Compound, Space group, Method, Result, expt.
As₂Ga₃In₃N₄, No. 156, PET-MAD-S 1.6+D3(BJ) (machine-learned potential), isotropic shear modulus μ (Hill approximation) 38.02 GPa; Young's modulus (Voigt–Reuss–Hill average) 102.5 GPa; elastic tensor component C11 158.4 GPa; elastic tensor component C12 75.37 GPa; elastic tensor component C13 87.13 GPa; elastic tensor component C33 203.2 GPa, -
LaNbO₄, No. 13, r2SCAN, static dielectric constant 18, LaNbO4 (C2/c): static permittivity = 19.3 (microwave dielectric ceramic)